Computed values

Mo₅Ta [P2/m, no. 10] (uniaxially strained by -1.5% along [010]) was studied in DFT-LDA, where its density of states within about 0.2 eV of the Fermi energy equals 0.512 states/eV per atom, its elastic strain energy equals 3.265 meV/atom and its σ_uniaxial (tensile > 0) equals -4.481 GPa.
Within GGA-PBEsol, AuCu3-type Pd₃Mg is found to have a density of states within about 0.2 eV of the Fermi energy of 0.926 states/eV per atom and a Fermi velocity averaged over the Fermi surface of 3.351 10⁵ m/s.
Within PBE+U, VMnLa₂O₆ [P4/mmm, no. 123] is found to have a density of states within about 0.2 eV of the Fermi energy of 0.298 states/eV per atom, a near-EF spin polarization of 100 % and a highest spin moment of any atom of 4.024 μB.
PbCo₃N [Pm-3m, no. 221] was studied in GGA-PBE, where its density of states within about 0.2 eV of the Fermi energy equals 0.563 states/eV per atom, its near-EF spin polarization equals -40.69 % and its highest spin moment of any atom equals 1.291 μB.
Within r2SCAN meta-GGA, D022 Al₃Ti is found to have a density of states within about 0.2 eV of the Fermi energy of 0.403 states/eV per atom, a Fermi velocity averaged over the Fermi surface of 5.013 10⁵ m/s and an energy relative to the C2/m phase of -273.9 meV/atom.
Within optB88-vdW, B1 VC (at p = 20 GPa) is found to have a density of states within about 0.2 eV of the Fermi energy of 0.538 states/eV per atom and a Fermi velocity averaged over the Fermi surface of 4.807 10⁵ m/s.
Within revPBE+D3(BJ), PbIn₂ [Fm-3m, no. 225] (in the unit cell of Mg₂Pb) (remark: doubtful) is found to have a density of states within about 0.2 eV of the Fermi energy of 0.204 states/eV per atom.
L12 Pt₃Mn [Pm-3m, no. 221] was studied in r2SCAN meta-GGA, where its density of states within about 0.2 eV of the Fermi energy equals 0.710 states/eV per atom, its Fermi velocity averaged over the Fermi surface equals 4.589 10⁵ m/s, its near-EF spin polarization equals 20.98 %, its modulus of rigidity (Hill average) equals 96.41 GPa, its VRH-averaged elastic modulus E equals 253.6 GPa and its elastic stiffness constant C11 equals 321.5 GPa.
Within GGA-PBEsol, AuPd [R-3m, no. 166] ((0001) biaxial strain, ε = -0.5%) is found to have a density of states within about 0.2 eV of the Fermi energy of 0.639 states/eV per atom, a Fermi velocity averaged over the Fermi surface of 5.273 10⁵ m/s, an elastic strain energy of 0.681 meV/atom and a mean in-plane normal stress in the tension-positive convention of -1.438 GPa.
SnNiCu₂S₄ [I-4, no. 82] ((001) biaxial strain, ε = -2.25%) was studied in GGA-PBE, where its density of states within about 0.2 eV of the Fermi energy equals 0.636 states/eV per atom, its near-EF spin polarization equals -18.18 % and its highest spin moment of any atom equals 0.444 μB.
Within DFT-LDA, Tl₃Mg₂As₃ [P4mm, no. 99] (remark: doubtful) is found to have a density of states within about 0.2 eV of the Fermi energy of 0.366 states/eV per atom.
Within PBE+D3(BJ), 2H-TaS₂ is found to have a density of states within about 0.2 eV of the Fermi energy of 0.748 states/eV per atom.
Within GGA-PBEsol, AlBNAs [R3m, no. 160] (in the unit cell of AlBNP) is found to have a density of states within about 0.2 eV of the Fermi energy of 0.386 states/eV per atom.
AuO₂F₆ [P-1, no. 2] (at p = 8 GPa) was studied in DFT-LDA, where its density of states within about 0.2 eV of the Fermi energy equals 0.740 states/eV per atom.
Within GGA-PBE, AuIn [P4/mmm] (+2% uniaxial strain along [001]) is found to have a density of states within about 0.2 eV of the Fermi energy of 0.324 states/eV per atom, an elastic strain energy of 2.347 meV/atom and a σ_uniaxial (tensile > 0) of 1.697 GPa.
Within DFT-LDA, In₃N₂Sb [I-4m2, no. 119] is found to have a density of states within about 0.2 eV of the Fermi energy of 0.282 states/eV per atom.
Within GGA-PBE, TiHfN [Cmmm, no. 65] (+2.4% strain along [010], no Poisson relaxation) is found to have a density of states within about 0.2 eV of the Fermi energy of 0.490 states/eV per atom, an elastic strain energy of 9.499 meV/atom and a σ_uniaxial (tensile > 0) of 8.519 GPa.
BaSrPd4Bi4 [C2/m] was studied in GGA-PBEsol, where its density of states within about 0.2 eV of the Fermi energy equals 0.518 states/eV per atom.
Within GGA-PBEsol, WMoAgAl5 [P4/mmm] (+3.6% biaxial strain in the (100) plane, other dimensions held) is found to have a density of states within about 0.2 eV of the Fermi energy of 0.222 states/eV per atom.
CdAgHf₂ [P4mm, no. 99] ((001) biaxial strain, ε = +1.5%) was studied in GGA-PBEsol, where its density of states within about 0.2 eV of the Fermi energy equals 0.328 states/eV per atom, its Fermi velocity averaged over the Fermi surface equals 5.312 10⁵ m/s, its elastic strain energy equals 2.314 meV/atom and its mean in-plane normal stress in the tension-positive convention equals 1.409 GPa.
NbWO4 [Cmmm] was studied in GGA-PBEsol (remark: doubtful: the average over energy may be far from the value at the Fermi level itself, and can even change the other way), where its density of states within about 0.2 eV of the Fermi energy equals 0.475 states/eV per atom.
Within r2SCAN+SOC, cubic ReO₃ (remark: doubtful) is found to have a density of states within about 0.2 eV of the Fermi energy of 0.211 states/eV per atom.
Cd2SeTe [Amm2] was studied in MS2, where its density of states within about 0.2 eV of the Fermi energy equals 0.152 states/eV per atom and its Fermi velocity averaged over the Fermi surface equals 4.125 10⁵ m/s.
Within RPBE, Fe2PtNi [P2/m] (-0.75% biaxial strain in the (001) plane) is found to have a density of states within about 0.2 eV of the Fermi energy of 0.854 states/eV per atom, a Fermi velocity averaged over the Fermi surface of 3.210 10⁵ m/s, a near-EF spin polarization of -60.65 % and a highest spin moment of any atom of 2.860 μB.